DFT results

At the LAK level, a neutral tellurium-site vacancy (site 8 of 8) in Ge2BiSb3Te8 (Pm, #6) (28-atom host supercell, chemical potentials taken from the elemental phases) (remark: doubtful: it includes the strain energy of another functional's geometry) shows a formation energy E_f of 1.01 eV.
At the PBE level, Li2LuCl5 (I4/m, #87) shows a computed bandgap energy of 4.93 eV.
According to PBE, neutral interstitial hydrogen in kotoite-type Mg3B2O6 (simulation box of 44 atoms) has a net spin magnetic moment per cell of 1 μ_B and a maximum local spin moment of 0.266 μ_B.
According to PBE, a B1 ZrN(001) slab (film 11.5 angstroms in thickness) has a γ_surf of 1.37 J/m^2.
At the PBEsol level, Co9Pd5 (P3m1, #156) shows a DOS within ~0.4 eV of EF of 0.989 states/eV per atom, a spin polarization near the Fermi level of -60.52 % and a maximum local spin moment of 1.921 μ_B.
At the PBEsol level, TiNbCN (P3m1, #156) shows a formation enthalpy of -0.85 eV atom⁻¹.
According to SevenNet-l3i5 (machine-learned potential), TaWTi6C8 (P2/m, #10) has a mean atomic volume of 10.4 Å³ per atom.
According to PBEsol0, HfTiZr2O8 (C222, #21) has a computed widest band gap in the vicinity of the Fermi level of 5.371 eV and a computed occupied-unoccupied gap of 5.371 eV.
According to r2SCAN, arsenic substituting for phosphorus (3-fold site) in Al5BN4P2 (P3m1, #156) (1/8 substitution) (remark: doubtful: it includes the strain energy of another functional's geometry) has a substitution energy E_sub of 0.58 eV.
At the HSE06 level, KBa4Sb3O (Fmmm, #69) shows a computed widest band gap in the vicinity of the Fermi level of 1.688 eV and a computed occupied-unoccupied gap of 1.688 eV.
According to vdW-DF-C09, Lu2VAsS8 (I-4m2, #119) has a computed bandgap energy of 0.45 eV.
At the PBE level, a Ge5STe4(010) slab (Cm, #8) (film 6.1 angstroms in thickness) shows an ionization potential of 4.63 eV.
According to HSE06@PBE, the (110) surface of chalcopyrite MgSiP2 (I-42d) (8.1 Å film) has an ionization potential of 5.86 eV.
At the MACE-MPA-0 (machine-learned potential) level, a neutral scandium-site vacancy in Y2ScAlN4 (R-3m, #166) (32-atom host supercell, chemical potentials taken from the elemental phases) shows a formation energy E_f of 8.41 eV.
According to r2SCAN+SOC, arsenic substituting for silicon in WGeSi (I4mm, #107) (1/9 substitution) has a DOS within ~0.4 eV of EF of 0.186 states/eV per atom.
According to PBEsol, ScGaO3 (R32, #155) has a computed bandgap energy of 3.84 eV.
At the optB88-vdW level, the (110) surface of HgTe (F-43m) (11.8 Å film) (remark: doubtful: it includes the strain energy of another functional's geometry) shows a γ_surf of 0.29 J/m^2.
At the PBEsol level, wurtzite SnC (P63mc) shows a cell parameter a of 3.549 Å and a unit cell dimension c of 5.810 Å.
At the revTPSS level, GeHfSn2O8 (P-4m2, #115) (remark: doubtful: it includes the strain energy of another functional's geometry) shows an enthalpy of mixing ΔH_mix from the P-4m2 end members GeHf3O8 and GeSn3O8 of -10.22 meV/atom.
According to r2SCAN, scandium substituting for titanium in ZrTiO4 (I-4m2, #119) (doped at 1 in 5, biaxially strained by -1% in the (001) plane) has a net spin magnetic moment per cell of 1 μ_B and a maximum local spin moment of 0.210 μ_B.
According to PBEsol, a SnSiGe2(10-10) slab (P63mc, #186) (7.1 Å slab, dangling bonds saturated with H) has an ionization potential of 4.49 eV.
At the HSE06@PBE level, ZrSnSi2SO7 (Cm) shows a computed bandgap energy of 3.13 eV.
According to rev-vdW-DF2, indium substituting for molybdenum in NbMoSe4 (P-6m2, #187) (1/4 substitution) has a DOS within ~0.4 eV of EF of 0.710 states/eV per atom.
According to LDA, SnSi3Ge4 (Amm2) has a formation enthalpy of 0.06 eV atom⁻¹.